First-principles data

Compound & System & Theory & Remark & Absolute IR intensity A per cell (E-field perpendicular to the surface) [km/mol] \\
\hline
α-cristobalite SiO2(101) with 4.9 single silanols per nm² & band of the Hf-O stretch of OH bonded to Hf (one mode per cell) at the reacting site after the step O-Hf(NEtMe)(OH)2* + H2O → O-Hf(OH)3* + HNEtMe (earlier: Hf(NEtMe)4 binds at O-H and loses NEtMe as HNEtMe, then H2O replaces the grafted group's NEtMe with OH, releasing HNEtMe (twice)), 1.6 nm² cell & r2SCAN+rVV10 & not checked against measurements; the product may have lower forms & 94 \\